DFT results

| Crystal | Symmetry | Theory | Result |
|---|---|---|---|
| tetragonal LaNi2Ge2 | No. 139 | DFT-r2SCAN | field gradient Vzz (La) -1.83 ×10²¹ V/m²; field gradient's asymmetry (La) 0.00; quadrupole coupling size (La) 9.12 MHz; highest NQR line (La) 1.95 MHz; field gradient Vzz (Ni) 0.61 ×10²¹ V/m²; field gradient's asymmetry (Ni) 0.00 |
| Tl2MoBr4Cl2 | C2/m | r2SCAN+U+rVV10 | field gradient Vzz (Tl) 1.19 ×10²¹ V/m²; field gradient's asymmetry (Tl) 0.99; field gradient Vzz (Mo) -10.8 ×10²¹ V/m²; field gradient's asymmetry (Mo) 0.52; quadrupole coupling size (Mo) 5.72 MHz; highest NQR line (Mo) 1.64 MHz |
| triclinic C10H18CuN6S2 | No. 2 | r2SCAN+rVV10 | field gradient Vzz (Cu) -1.97 ×10²¹ V/m²; field gradient's asymmetry (Cu) 0.26; quadrupole coupling size (Cu) 10.5 MHz; highest NQR line (Cu) 5.29 MHz |
| orthorhombic LaYCu2 | No. 38 | DFT-r2SCAN | field gradient Vzz (La) -5.87 ×10²¹ V/m²; field gradient's asymmetry (La) 0.53; quadrupole coupling size (La) 29.2 MHz; highest NQR line (La) 6.08 MHz; field gradient Vzz (Y) 4.30 ×10²¹ V/m²; field gradient's asymmetry (Y) 0.15 |
| orthorhombic Mg2CrRh3 | No. 65 | DFT-r2SCAN | field gradient Vzz (Cr) -0.53 ×10²¹ V/m²; field gradient's asymmetry (Cr) 0.65; quadrupole coupling size (Cr) 1.93 MHz; highest NQR line (Cr) 1.03 MHz |
| rhombohedral Ir3Zn2 | No. 166 | DFT-r2SCAN | field gradient Vzz (Zn) -7.26 ×10²¹ V/m²; field gradient's asymmetry (Zn) 0.00; quadrupole coupling size (Zn) 21.4 MHz; highest NQR line (Zn) 6.43 MHz |
| trigonal Cs3Li2PuBr8 | No. 164 | r2SCAN+U | field gradient Vzz (Li) -0.175 ×10²¹ V/m²; field gradient's asymmetry (Li) 0.04; quadrupole coupling size (Li) 0.170 MHz; highest NQR line (Li) 0.085 MHz |
| tetragonal SrScPt | No. 129 | DFT-r2SCAN | field gradient Vzz (Sr) -0.96 ×10²¹ V/m²; field gradient's asymmetry (Sr) 0.00; quadrupole coupling size (Sr) 7.10 MHz; highest NQR line (Sr) 1.18 MHz; field gradient Vzz (Sc) 2.10 ×10²¹ V/m²; field gradient's asymmetry (Sc) 0.00 |
| BaGeN2 | Cmce | DFT-r2SCAN | field gradient Vzz (Ba) -17.3 ×10²¹ V/m²; field gradient's asymmetry (Ba) 0.98; quadrupole coupling size (Ba) 98.5 MHz; highest NQR line (Ba) 56.5 MHz; field gradient Vzz (Ge) 4.60 ×10²¹ V/m²; field gradient's asymmetry (Ge) 0.25 |
| Fr2PdBr6 | Fm-3m | r2SCAN+rVV10 | field gradient Vzz (Fr) 0.00 ×10²¹ V/m²; field gradient Vzz (Pd) 0.00 ×10²¹ V/m²; field gradient Vzz (Br) 56.7 ×10²¹ V/m²; field gradient's asymmetry (Br) 0.00; quadrupole coupling size (Br) 423 MHz; highest NQR line (Br) 212 MHz |
| monoclinic YFe2O4 | No. 12 | r2SCAN+U | field gradient Vzz (Y) 11.9 ×10²¹ V/m²; field gradient's asymmetry (Y) 0.00; field gradient Vzz (Fe) 4.92 ×10²¹ V/m²; field gradient's asymmetry (Fe) 0.28 |
| Ag3Sb2F18 | P21/c | r2SCAN+rVV10 | field gradient Vzz (Sb) 10.0 ×10²¹ V/m²; field gradient's asymmetry (Sb) 0.33; quadrupole coupling size (Sb) 132 MHz; highest NQR line (Sb) 38.7 MHz |
| monoclinic Bi2O2(SO4) | No. 15 | DFT-r2SCAN | field gradient Vzz (Bi) -28.6 ×10²¹ V/m²; field gradient's asymmetry (Bi) 0.87; quadrupole coupling size (Bi) 292 MHz; highest NQR line (Bi) 45.6 MHz; field gradient Vzz (S) 0.152 ×10²¹ V/m²; field gradient's asymmetry (S) 0.72 |
| EuIrIn4 | Pmma | DFT-r2SCAN | field gradient Vzz (Eu) -9.32 ×10²¹ V/m²; field gradient's asymmetry (Eu) 0.89; quadrupole coupling size (Eu) 203 MHz; highest NQR line (Eu) 54.8 MHz |
| trigonal Ta3NbGa2B2 | No. 156 | DFT-r2SCAN | field gradient Vzz (Nb) 3.81 ×10²¹ V/m²; field gradient's asymmetry (Nb) 0.00; quadrupole coupling size (Nb) 29.5 MHz; highest NQR line (Nb) 4.91 MHz |
| C13H13BrN2O3 | P-1 | r2SCAN+rVV10 | field gradient Vzz (Br) 73.3 ×10²¹ V/m²; field gradient's asymmetry (Br) 0.12; quadrupole coupling size (Br) 548 MHz; highest NQR line (Br) 274 MHz |